First-principles data

With PET-OMAD-S (machine-learned potential), we obtain for TaCu3 (Fm-3m) a lowest q = 0 optical phonon frequency ν_opt (minus sign if imaginary) of 153.1 cm⁻¹.
With DFT (PBEsol), we obtain for Hf2ZrNi4Ge2Si2 (Immm) a lowest q = 0 optical phonon frequency ν_opt (minus sign if imaginary) of 89.34 cm⁻¹.
With PET-OMat-S (machine-learned potential), we obtain for V5Au7 (C2/m) a lowest q = 0 optical phonon frequency ν_opt (minus sign if imaginary) of 58.35 cm⁻¹.
Calculations on lithium azide (R-3m) (+1.12% shear strain between [0001] and [1-100]) with DFT (PBEsol) yield a lowest q = 0 optical phonon frequency ν_opt (minus sign if imaginary) of 110.6 cm⁻¹, a direction-averaged optical dielectric constant of 2.831 and a zero-frequency electronic refractive index (directional average) of 1.683.
Calculations on ZnAl2SnN4 (Pm) with PET-OMAD-S (machine-learned potential) yield a lowest q = 0 optical phonon frequency ν_opt (minus sign if imaginary) of 106.8 cm⁻¹.
With DFT (PBEsol), we obtain for W2CoPtNi2 (P4mm) a lowest q = 0 optical phonon frequency ν_opt (minus sign if imaginary) of 80.39 cm⁻¹.
Calculations on In2ZrC (P63/mmc) with DFT-LDA yield a lowest q = 0 optical phonon frequency ν_opt (minus sign if imaginary) of 36.00 cm⁻¹.
Calculations on TiPdNi2Ge2 (P4mm) with PET-OMat-S (machine-learned potential) yield a lowest q = 0 optical phonon frequency ν_opt (minus sign if imaginary) of 84.71 cm⁻¹.
Calculations on Pd5Pt (P-62m) with EAM (force field) yield a lowest q = 0 optical phonon frequency ν_opt (minus sign if imaginary) of 80.30 cm⁻¹.
Calculations on LuV2 (P6/mmm) with MACE-MPA-0 (machine-learned potential) (remark: doubtful: it relaxed to a cell whose proportions differ from the given one's by over 8%) yield a lowest q = 0 optical phonon frequency ν_opt (minus sign if imaginary) of -90.04 cm⁻¹.
Calculations on In2CS (P-4m2) with PET-OMat-S (machine-learned potential) yield a lowest q = 0 optical phonon frequency ν_opt (minus sign if imaginary) of 96.84 cm⁻¹.
Calculations on CaOF (C2/m) with SevenNet-0 (machine-learned potential) yield a lowest q = 0 optical phonon frequency ν_opt (minus sign if imaginary) of 130.3 cm⁻¹.
With PET-MAD-S 1.6 (machine-learned potential), we obtain for HfAgF6 (Fm-3m) a lowest q = 0 optical phonon frequency ν_opt (minus sign if imaginary) of 19.36 cm⁻¹.
With DFT-LDA, we obtain for V2ZrCo3 (P4/mmm) a lowest q = 0 optical phonon frequency ν_opt (minus sign if imaginary) of 95.97 cm⁻¹.
Calculations on NbCu2Al (P4/mmm) with DFT (r2SCAN) yield a lowest q = 0 optical phonon frequency ν_opt (minus sign if imaginary) of 151.9 cm⁻¹.
Calculations on NbRuCu4 (F-43m) with DFT (PBEsol) yield a lowest q = 0 optical phonon frequency ν_opt (minus sign if imaginary) of 108.5 cm⁻¹.